First-principles data

We ran HSE12s on L10 IrTa and found that its elastic constant C13 is 213.8 GPa, its elastic constant C33 is 549.7 GPa, its elastic constant C44 is 146.5 GPa, its Poisson's ratio (Hill average) is 0.327, its longitudinal speed of sound in a polycrystal is 4.884 km/s and its transverse speed of sound in a polycrystal is 2.477 km/s.